HSE run on C₆H₂₄F₆N₂O₂Sn (space group C2/m) finished: theoretical band gap = 7.18 eV
HSE run on ZnMn₂O₄ (space group I4₁/a) finished: theoretical band gap = 2.45 eV; vs experiment: ZnMn2O4 (spinel, I41/amd): band gap = 1.7 eV (p-type)
HSE run on W6PCl17 (space group C2) finished: theoretical band gap = 1.49 eV
HSE run on NiRhCu (space group P3m1) finished: theoretical band gap = 0.00 eV
HSE run on LaCm2N3 (space group C2/m) finished: theoretical band gap = 0.00 eV
HSE run on Ca₂CeThAs₄ (space group P2/m) finished: theoretical band gap = 0.86 eV
HSE run on C₉H₇N₃OS (space group P1̄) finished: theoretical band gap = 3.05 eV
HSE run on CaMgSi₂ (space group Pnma) finished: theoretical band gap = 0.00 eV